DFT results

With LAK on r²SCAN geometries, we obtain for a Ga atom (bonded to 4 O; 3.72 Å from the defect) at an O vacancy (charge +2; the missing O was bonded to 3 In; nearest metals In at 2.2 Å, In at 2.3 Å, In at 2.4 Å, Zn at 2.8 Å and Ga at 3.4 Å) in amorphous InGaZnO4 (cooled at 3 K/ps) (remark: such values missed their lab check; a learned potential made the glass; includes a lasting rearrangement of the glass) a ⁷¹Ga C_Q of -22.4 MHz. With rev-vdW-DF2//r²SCAN+rVV10, we obtain for the etch step HBr(g) → Br (on 3 Cu) + H (on 3 Cu) (HBr breaking its H-Br bond) on Cu(111) at zero adsorbate coverage (0.88 nm² cell) (remark: not checked against measurements; the saddle covers only part of the step) an activation energy barrier, intermediate as reference of 0.13 eV, a ΔE_TS (relative to the separated reactants) of -1.42 eV, a reverse activation energy of 0.13 eV and a maximum energy climb along the reaction path, from any state to a later one of 0.13 eV. Calculations on a stack of SiO2 on Si(110) (interface 1) with HSE06 (remark: one small model of the interface; this method missed its lab check) yield a VBO, Si relative to a-SiO₂, E_v(Si) − E_v(a-SiO₂) of 3.53 eV and a conduction band offset, E_C(a-SiO₂) − E_C(Si) of 2.81 eV. With r²SCAN + Boltzmann transport (3- and 4-phonon scattering), we obtain for cubic diamond (C) (remark: only informally compared with measurements) a phonon thermal conductivity of the isotopically pure crystal at 300 K of 3310 W m-1 K-1. Calculations on the reaction Si-H* + MoOCl4 → Si-Cl* + MoHOCl3 on 2×1-reconstructed Si(100) with both atoms of each dimer terminated by one H apiece (1.18 nm² cell) with r²SCAN+rVV10 yield a length of the new Si-Cl bond in the product of 2.08 angstrom. With ωB97X-D3(BJ), we obtain for the gas-phase protolysis Mo(CH2CHCH2)Cp(CO)2 + N2H4 → Mo(CH2CHCH2)(NH2NH)(CO)2 + CpH a ΔS of reaction at 1 bar and 298 K of 24.2 J/(mol K) and a zero-point energy difference (products minus reactants) of -6.1 kJ/mol. Calculations on Al_{Si} in beta-Si₃N₄ (net spin 1 μB at charge 0 and 0 μB at charge -1) with HSE06 yield a mass-weighted atomic displacement between the relaxed 0 and -1 charge states of 1.10 amu^½ Å and a max. atomic displacement, 0/-1 of 0.11 angstrom. With HSE06, we obtain for a Ga vacancy near the interface of Al2O3 on GaN(0001) (4.2 Å into the GaN from interface 2, the N face, (000-1), of GaN against Al2O3, at a site bonded to 4 N, Fermi level at the VBM of GaN, against α-Ga) (remark: one site in one model; the defect moves or rebonds away from this site; not converged with the cell's size; an unsure charge correction; a hybrid's energy for a metal is a doubtful reference; not checked against measurements) a formation energy of the defect with charge q = +4 of 4.40 eV. Calculations on Ta migration by the interstitial mechanism in HfZrO4 in Pc (an ordered alloy, path: the lowest for long-range travel along one line, charge +2) with PBEsol (remark: a rival form or path lies close; the supercell may bias an open shell's anisotropy; not checked against measurements) yield a rate of change of the diffusion barrier with equibiaxial tensile strain in the (001) plane of -58 meV/% and a strain sensitivity of the diffusion (migration) barrier, ∂E_m/∂ε, uniaxial stress along [100], tension positive of -99 meV/%. Calculations on TiHCl₃(a) → TiCl₃(a) + H(a) on the Al-terminated (110) face of Al₃Ti with optB88-vdW//rev-vdW-DF2 (remark: this method puts whole depositions too far uphill) yield a reaction energy for separately adsorbed reactants and products of 0.42 eV. With ωB97M-V//ωB97X-D3(BJ), we obtain for the gas-phase ion-pair formation e⁻ + ZrCp(NMe2)2 → Zr(NMe2)2⁺ + Cp⁻ + e⁻ (remark: not checked against measurements) an E_th (thermochemical, 0 K) of 8.20 eV. With PBEsol, we obtain for P42/nmc tetragonal HfO₂, Ca on 6.25% of cation sites, compensating O vacancies on 3.12% of O sites (stress-free, one quasi-random Hf30Ca2O62 cell) (remark: not checked against measurements; the tetragonal cell is distorted, and is tetragonal only on average) an ε_∞ (mean) of 5.02. Calculations on the gas-phase reaction SiH3(StBu) → SiH3(SH) + Me2C=CH2 with ωB97M-V//PBE0-D3(BJ) (remark: not checked against measurements) yield a one-step enthalpy of the transition state relative to the reactants at 298 K of 223.1 kJ/mol, an activation Gibbs energy ΔG‡ at 298 K and 1 bar for a single step of 218 kJ/mol, an activation Gibbs energy ΔG‡ at 500 K and 1 bar for a single step of 215 kJ/mol and an activation Gibbs energy ΔG‡ at 700 K and 1 bar for a single step of 213 kJ/mol. With PBEsol, we obtain for a single W adatom at an A step (with a square microfacet) of Pt(111) (remark: the adatom is metastable, as it's lower once it enters or rearranges the surface) an adatom energy at the step bottom relative to the terrace of -1.687 eV. With PBEsol, we obtain for anatase TiO₂:Nd (2 Nd replacing Ti, 1 O vacancy, 16-formula-unit cell) (lowest arrangement found, stress-free, space group P1, the ideal anatase cell's axes a ≤ b) (remark: not checked against measurements) a lattice constant a of 3.783 angstrom, a lattice parameter b of 3.810 angstrom, a c of 10.183 angstrom, a volume per f.u. of 36.69 Å^3 and a maximum angular distortion of the unit cell from 90° of 0.1 deg. With r²SCAN-D4//ωB97X-D3(BJ), we obtain for the electron-attachment-induced fragmentation of vapor-phase TaOBr₂ into TaBr₂⁻ and neutral O (remark: not checked against measurements; a ground state's spin is unsure) an E_th (thermochemical, 0 K) of 6.87 eV.